formula & symmetry & method & volume [Å³ per atom] \\
\hline
hexagonal Zr5Sn4 & P6_3/mcm, no. 193 & r2SCAN & 22 \\
orthorhombic TlGaAs2 & Pmn2_1, no. 31 & r2SCAN+rVV10 & 26 \\